Sc3AlN4 [C2/m, no. 12], neutral vacant Sc site (site 1 of 2), relative to the pure elements, supercell of 32 atoms
functional: DFT-PBEsol
formation energy: 9.12 eV

MgCdZn2O4 [Pm, no. 6], neutral O self-interstitial, relative to the pure elements, supercell of 32 atoms
functional: AM05
remark: doubtful: it includes the strain energy of another functional's geometry
formation energy: 1.41 eV

GeSi11 [P3m1, no. 156], neutral vacant Ge site, Si-rich limit, 48-atom supercell
functional: SevenNet-0 (machine-learned potential)
formation energy: 2.36 eV

hafnium zirconate [P-4m2, no. 115], neutral Zr self-interstitial, relative to the pure elements, supercell of 24 atoms
functional: DFT-PBE
formation energy: 3.74 eV

In2AsP [P-4m2], neutral As vacancy, 32-atom cell, from the pure elements
functional: PET-OMat-S (machine-learned potential)
formation energy: 2.15 eV

Pb4SSeTe2 [Pmm2, no. 25], neutral vacant Pb site (site 3 of 4), relative to the pure elements, supercell of 32 atoms
functional: PET-OMat-S (machine-learned potential)
formation energy: 1.76 eV

MgSi2 [R-3m, no. 166], neutral Mg self-interstitial, Mg-rich limit, 48-atom supercell
functional: revPBE+D3(BJ)
remark: doubtful: it includes the strain energy of another functional's geometry
formation energy: 1.63 eV

ScAlN2 [Pna21, no. 33], neutral vacant N site (site 2 of 2), relative to the pure elements, supercell of 32 atoms
functional: DFT-PBEsol
formation energy: 4.74 eV

CuAu-ordered InAlAs2 [P-4m2, no. 115], neutral Al-on-In antisite defect, relative to the pure elements, supercell of 32 atoms
functional: MACE-MPA-0 (machine-learned potential)
formation energy: -0.43 eV

TiNb3C2N2 [P-6m2, no. 187], neutral vacant N site, relative to the pure elements, supercell of 32 atoms
functional: DFT-r2SCAN
formation energy: 2.46 eV

SrHfNi2Sb2 [R3m, no. 160], neutral vacant Sr site, relative to the pure elements, supercell of 24 atoms
functional: DFT-PBEsol
formation energy: 2.75 eV

Sn3Si3N8 [P-6, no. 174], neutral vacant N site (next to 2 Si), relative to the pure elements, supercell of 28 atoms
functional: DFT (LDA)
remark: doubtful: it includes the strain energy of another functional's geometry
formation energy: 3.73 eV